DFT results

monoclinic HfTiSnSe5S [Cm, #8] / HSE06+D3 / mean distance from S to its 3 nearest neighbours 2.467 Å / mean distance from Se to its 3 nearest neighbours 2.648 Å
monoclinic As2S3 [C2/m, #12] / r2SCAN+D3(BJ) / mean distance from S to its 3 nearest neighbours 2.490 Å
monoclinic Sn4S2OSe3Te2 [Pm, #6] / r2SCAN+rVV10 / mean distance from S to its 3 nearest neighbours 2.603 Å / mean distance from O to its 3 nearest neighbours 2.245 Å
triclinic Y3In3Se2S4 [P1, #1] / PBEsol / mean distance from S to its 3 nearest neighbours 2.713 Å
In2Sb2TeS5 [Cm] / r2SCAN+D3(BJ) / mean distance from S to its 3 nearest neighbours 2.636 Å / mean distance from Te to its 3 nearest neighbours 3.028 Å
HfTiSnSe2S4 [Cm] / HSE06+D3 / mean distance from S to its 3 nearest neighbours 2.502 Å / mean distance from Se to its 3 nearest neighbours 2.656 Å
monoclinic Al4Te3SSe2 [Cm, #8] / r²SCAN / mean distance from S to its 3 nearest neighbours 2.323 Å / mean distance from Te to its 3 nearest neighbours 2.656 Å